Simulation summary

Q: What does PET-OMat-S (machine-learned potential) give for Ce₂FeGe₄ [Amm2] (remark: without LO-TO splitting)?
A: The highest optical phonon frequency at Γ is 286 cm^-1.

Task: estimate the DFT (r2SCAN) result for Fe2CoCuB4 [Imm2].
Answer: DOS within ~0.2 eV of E_F 0.414 states/eV per atom, near-E_F spin polarization -21.17 % and maximum local spin moment 1.242 μB

Q: What does DFT-PBEsol give for PdPb₃ [Pmmn]?
A: The DOS within ~0.2 eV of E_F is 0.439 states/eV per atom.

Q: What does PBEsol+SOC give for Mn₃Pt₁₂Cu [P4/mmm]?
A: The magnetization M is 0.79 μ_B/atom.

Q: What does hybrid DFT (HSE06) give for K₂AgAuTe₂ [P6̄m2]?
A: The atomic volume is 32.2 Å3/atom.

Task: estimate the r2SCAN+SOC result for Ti₃HfCN₃ [P4/mmm] (+4.5% uniaxial strain along [110], other dimensions held).
Answer: DOS within ~0.2 eV of E_F 0.404 states/eV per atom

Q: What does DFT-PBEsol give for ZrRuIr₂ [P4/mmm]?
A: The atomic volume is 15.1 Å3/atom.

Task: estimate the PET-OMat-S (machine-learned potential) result for Hf₃Ta₃GeSi₂ [P6̄2m] (remark: without LO-TO splitting).
Answer: highest optical phonon frequency at Γ 333 cm^-1

Q: What does SevenNet-0 (machine-learned potential) give for PuSi₃ [P4/mmm]?
A: The bulk modulus K is 182 GPa.

Task: estimate the r2SCAN-L result for NbMo₂Ni [R3̄m].
Answer: DOS within ~0.2 eV of E_F 0.989 states/eV per atom and Fermi-surface average of v_F 3.942 10⁵ m/s

Q: What does hybrid DFT (HSE06) give for MgTaRh₂ [P4/mmm] (remark: doubtful: it relaxed to a cell whose proportions differ from the given one's by over 8%)?
A: The C44 is 64.85 GPa.

Task: estimate the WC result for LiAlSe2 [I-42d] (remark: doubtful: it includes the strain energy of another functional's geometry).
Answer: E_f -1.07 eV atom⁻¹

Q: What does MACE-MPA-0 (machine-learned potential) give for V₃Al₂C₂N₃ [R3m] (-3% biaxial strain in the (10-10) plane, other dimensions held)?
A: The energy relative to the unstrained structure is 32.00 meV atom⁻¹ and the mean biaxial stress (tension positive) is -21.09 GPa.

Q: What does rev-vdW-DF2 give for SrBi2S4 [R-3m] (R-3m order with 20% unlike pairs)?
A: The DOS within ~0.4 eV of E_F is 0.578 states/eV per atom and the energy difference ΔE with respect to the R3̄m arrangement having 40% dissimilar-atom pairs is 169.8 meV atom⁻¹.

Task: estimate the DFT (r2SCAN) result for W₄IrPt₃ [Fmm2] (+1.6% uniaxial strain along [010], other dimensions held).
Answer: average nearest-neighbor distance ⟨d_NN⟩ 2.746 Å, minimum distance from W to its nearest neighbors 2.744 Å and longest W–neighbour distance in the first coordination sphere 2.841 Å

Q: What does PET-OMat-S (machine-learned potential) give for Nd₂MnReGe₂ [P4̄m2]?
A: The E_f is -0.42 eV atom⁻¹.